First-principles data

SnGe4C (space group P3m1), (11-20) surface, 7.8 Å film / optB88-vdW / ionization potential (IP): 4.56 eV
KI (space group Fm-3m), (001) surface, 14.0 Å film / HSE06@PBE / ionization potential (IP): 6.38 eV; vs measured: KI (Fm-3m): ionisation energy = 7.19 eV (photoelectric threshold)